DFT results

Formula & Method & Energy change from the start [eV] \\
\hline
Si: silicon with 1 B, 1 O and 1 H added, and 2 Si removed, structure 47f078 & PBEsol & -0.30 \\
HfO2: monoclinic HfO2 with 1 Si and 2 H added, and 1 Hf and 1 O removed, in charge state −2, structure a43e76 & PBEsol & -1.02 \\
Al2O3: α-Al2O3 with 1 Al, 1 F and 2 N added, and 3 O removed, in charge state +2, structure c69c0f & PBEsol & 0.09 \\
Ru: the Ru(0001) surface with 1 Cl, 1 O and 2 H added, structure 66ed1b & r²SCAN & -0.34 \\
SiO2: α-quartz with 2 H added, in charge state +2, structure f88572 & PBEsol & -0.02 \\